First-principles data

Calculations on a neutral Li interstitial in SrScAgSSe2 (Cmcm) (36-atom cell, from the pure elements) with GGA-PBEsol yield a formation energy of -0.03 eV.
Calculations on tetragonal scandium titanium tin oxide Sc<sub>2</sub>Ti<sub>2</sub>Sn<sub>2</sub>O (I4/mmm) with r2SCAN meta-GGA yield a cell parameter a of 4.152 angstrom and a lattice constant c of 14.92 angstrom.
Calculations on tetragonal Ta-V-Pd compound TaVPd<sub>6</sub> (P4/mmm) with SOGGA (remark: doubtful: the average over energy may be far from the value at the Fermi level itself, and can even change the other way) yield an electron spin polarization in an energy window around E<sub>F</sub> of 80.65 %.
With optB86b-vdW, we obtain for a (110)-oriented film of Mg-Nb-Co compound MgNbCo<sub>2</sub> (thickness: approx. 9 Å) a magnetic moment per atom of 0.00 μB/atom.
Calculations on the (100) surface plane of tetragonal lithium magnesium titanium oxide Li<sub>2</sub>MgTiO<sub>4</sub> (I-4m2) (d<sub>slab</sub> = 10.1 Å) with GGA-PBEsol yield an E<sub>surf</sub> of 0.79 J/m2.
With GGA-PBEsol, we obtain for orthorhombic SrScCuSSe<sub>2</sub> (Cmcm) a shear sound speed (polycrystalline) of 2.760 km s⁻¹ and a θ<sub>D</sub> from the mean sound velocity of 331.4 K.
With HSE06 hybrid DFT, we obtain for Sc2GeSe4 (R3m) a calculated widest band gap in the vicinity of the Fermi level of 0.410 eV and a calculated highest occupied to lowest unoccupied eigenvalue gap of 0.410 eV.
With BEEF-vdW, we obtain for the (100) surface plane of monoclinic Ta-Nb compound Ta<sub>6</sub>Nb (C2/m) (d<sub>slab</sub> = 5.1 Å) an electronic DOS in a window of about ±0.2 eV centered on the Fermi energy of 1.197 states/eV per atom.